Simulation summary

In experiments on WB (I41/amd), the formation enthalpy is -0.369 eV/atom (298 K). At the GGA-PBE level, α-WB [I41/amd] shows a heat of formation of -0.37 eV/atom.
At the GGA-PBEsol level, Ti₆AlTlN₂ [No. 225] (remark: doubtful: it includes the strain energy of another functional's geometry) shows a heat of formation of -0.95 eV/atom.